First-principles data

| crystal | symmetry | system | functional | 50% quantile of the κ_L-weighted phonon frequency distribution for a 100 nm grain size [cm⁻¹] | 90% quantile of the κ_L-weighted phonon frequency distribution for a 100 nm grain size [cm⁻¹] |
|---|---|---|---|---|---|
| CaMg2SbAs | P3m1 | at 300 K | r2SCAN+rVV10 | 70 | 133 |
| monoclinic La2CaB10O19 | C2 | T = 600 K | r²SCAN | 77 | 561 |
| langasite-type ZrGa5La3O14 | - | T = 300 K | r²SCAN | 64 | 303 |
| orthorhombic Ta2S | Pbcm | T = 300 K | r²SCAN | 72 | 176 |
| Nd3Si2O8Cl | Pnma | at 300 K | r²SCAN | 68 | 189 |
| monoclinic MgAsS3 | C2/m | T = 600 K | r2SCAN+rVV10 | 60 | 151 |
| rhombohedral LuKS2 | R-3m | T = 600 K | r²SCAN | 68 | 131 |
| monoclinic CrSbSe3 | P21/m | T = 600 K | r2SCAN+rVV10 | 45 | 106 |